Simulation summary

Q: What does LAK give for HfAl5 (Cmmm)?
A: The electronic density of states near the Fermi level (within about 0.2 eV) is 0.514 states/eV per atom.

Q: What does MACE-MPA-0 (machine-learned potential) give for PdNi4Zn5 (P4/mmm, tetragonal) (remark: doubtful: it relaxed to a cell whose proportions differ from the given one's by over 8%)?
A: The atomic volume is 12.6 A^3/atom.

Task: estimate the rVV10 result for FeSi2 (P4/mmm) (+2% uniaxial strain along [001]).
Answer: electronic density of states near the Fermi level (within about 0.2 eV) 0.440 states/eV per atom, Fermi-surface average of vF 2.447 10⁵ m/s, elastic strain energy 5.877 meV per atom and applied uniaxial stress (σ > 0 for tension) 7.350 GPa

Q: What does HSE06 give for Sn2O3 (C2/m, monoclinic)?
A: The calculated band gap is 2.00 eV.